With DFT (PBEsol), we obtain for the band of the bend of CH bonded to two C and Ru (mixed with the C-C stretch of CH bonded to two C and Ru; the 4th highest in wavenumber of 5 such; 2 modes per cell) at the reacting site before the step O-Ru(C5H5)* + H2O + H2O → O-Ru(OH)* + CpH + H2O (earlier: RuCp2 binds at O-H and loses Cp as CpH) on α-cristobalite SiO2(101) surface with 4.9 single silanol groups per nm² (cell area 1.6 nm²) (remark: not checked against measurements) an IIR per cell (E ⊥ surface) of 88 km/mol. With r²SCAN+rVV10, we obtain for the band of the O-H stretch of weakly hydrogen-bonded OH bonded to Ga (one mode per cell) at the reacting site before the step O-H* + TiCl4 → O-TiCl3* + HCl on a-InGaZnO4 terminated by OH at an areal density of 6.9 nm⁻² (cell area 1.2 nm²) (remark: not checked against measurements; one small patch, and a learned potential made the glass) an IIR per cell (E ⊥ surface) of 0.9 km/mol. With DFT (PBEsol), we obtain for the band of the antisymmetric Si-N stretch of N bonded to Hf and two Si (one mode per cell) at the reacting site before the step N-H* + N-HfCl3* → (N)2HfCl2* + HCl (earlier: HfCl4 binds at N-H and loses Cl as HCl) on β-Si3N4(0001) with NH2 and NH coverages of 6.0 and 6.0 nm⁻² (cell area 1.5 nm²) (remark: not checked against measurements; rough, from few k-points) an infrared intensity per cell, sum of the two in-plane polarizations of 700 km/mol. With rev-vdW-DF2, we obtain for the band of the Ti-Cl stretch of Cl bonded to Ti (one mode per cell) at the reacting site before the step TiCl3* → TiCl2* + Cl* (earlier: TiCl4 dissociates at its bond to Cl) on bare Ru(0001) (1.0 nm² cell) (remark: not checked against measurements) an IIR per cell (E ⊥ surface) of 28 km/mol. With DFT (PBEsol), we obtain for the band of the skeletal bend at CH bonded to two C and Ru (mixed with the antisymmetric Ru-C stretch of CH bonded to two C and Ru; 2 modes per cell) at the reacting site after the step O-H* + RuCp2 → O-Ru(C5H5)* + CpH on hydroxylated alpha-Al2O3 (0001) carrying 15.3 × 10¹⁴ bridging OH/cm² (cell area 1.4 nm²) (remark: not checked against measurements; the product may have lower forms) an IIR per cell (E ⊥ surface) of 6.8 km/mol. Calculations on the band of the symmetric Mo-N stretch of NH2 bonded to two Mo (one mode per cell) at the reacting site after the step NH3 → NH2* + H* (NH3 dissociates at a bond to H) on Mo(110), with half a layer of O in threefold hollows (2×1) (1.1 nm² cell) with DFT (PBEsol) (remark: not checked against measurements; the product may have lower forms) yield an IIR per cell (E ⊥ surface) of 0.6 km/mol. With rev-vdW-DF2, we obtain for the band of the O-H stretch of hydrogen-bonded OH bonded to two Hf (2 modes per cell) at the reacting site before the step O-H* + MoF6 → O-MoF5* + HF on HfO2(-111) (monoclinic, hydroxylated, terminal OH 2.3/nm², bridging OH 2.3/nm²) (cell area 1.3 nm²) (remark: not checked against measurements; other bonds also changed, which the equation doesn't show) an IIR per cell (E ⊥ surface) of 73 km/mol. With r²SCAN+rVV10, we obtain for the band of the antisymmetric Si-H stretch of SiH2 bonded to Ge and Si (one mode per cell) at the reacting site after the step Si2H6(g) → Si2H5* + H* (at neighbouring atoms of two dimers in one row (bare Si and bare Ge)) on clean, 2×1-reconstructed (001) face of silicon (cell area 2.4 nm²) (remark: not checked against measurements; the product may have lower forms) an IIR per cell (E ⊥ surface) of 0.2 km/mol.